Calculated properties

Rh(100) surface under thermal ALD of Rh with [RhCl(PF3)2]2 and SiH4 supplied in turn, doses: 10 Pa for 2 s then 100 Pa for 10 s, with 5 s purges; a mean-field microkinetic model on optB88-vdW//rev-vdW-DF2 (worse than guessing on published processes) (remark: this model missed its lab check; some by-products' volatility is assumed; self-limited growth, with solid Rh2Si favoured; growth that counts as self-limited may still rise with the dose); net number of Rh atoms deposited per unit area per cycle at 300 °C 29 atoms/nm²